DFT results

Task: estimate the LAK on r2SCAN geometries result for a Zn atom (bonded to 4 O and 1 H; to 4 O without the defect; 1.71 Å from the defect) at an O vacancy holding one H (charge -1; as H on metal; the missing O was bonded to 4 Zn; nearest metals Zn at 1.1 Å, Zn at 1.6 Å, Zn at 2.2 Å, Zn at 3.2 Å and Zn at 3.3 Å) in amorphous In-Ga-Zn oxide (In:Ga:Zn = 1:1:4) (remark: such values missed their lab check; a learned potential made the glass; metals trap two of the electrons, and in HSE06 such forms are almost never as stable as charge +1; includes a lasting rearrangement of the glass).
Answer: ⁶⁷Zn quadrupolar coupling constant C_Q 17.3 MHz

Q: What does GGA-PBEsol give for Si3N4 [P63/m] (β-Si3N4-type structure, in tension along [10-11], other stresses relaxed)?
A: The tensile Cauchy stress σ at a strain of 15% is 45.0 GPa, the tensile Cauchy stress σ at a strain of 17.5% is 51.0 GPa, the tensile Cauchy stress σ at a strain of 20% is 56.0 GPa, the tensile Cauchy stress σ at a strain of 22.5% is 59.8 GPa and the tensile Cauchy stress σ at a strain of 25% is 61.6 GPa.

Q: What does r2SCAN ΔSCF on r2SCAN+rVV10 geometries give for an O atom (in a molecule with no bond to the surface; bonded to H and C; accepting an H bond from O, donating an H bond to O) of intact adsorbed EtOH on am-SiO₂ with a surface OH concentration of 4.1 per nm² (adsorbed at a surface density of 0.69 × 10¹⁴ per cm²) (remark: not checked against measurements; one small patch, and a learned potential made the glass; the surface is metastable, as it has a lower form)?
A: The core-level O 1s binding-energy shift (relative to O bonded to H and C in gaseous EtOH) is -0.20 eV, the initial-state part of the O 1s shift (relative to O bonded to H and C in gaseous EtOH) is 1.01 eV and the final-state (screening) part of the O 1s shift (relative to O bonded to H and C in gaseous EtOH) is -1.21 eV.

Task: estimate the r2SCAN with semicore states result for an O atom (bonded to 2 In and 1 Ga at 1.84 to 2.36 Å) in amorphous multicomponent oxide with In, Ga and Zn cations in a mole ratio of 5:1:6 (non-defective cell, melt-quench realization 3) (remark: such values missed their lab check; a learned potential made the glass).
Answer: ¹⁷O quadrupolar coupling constant C_Q 4.73 MHz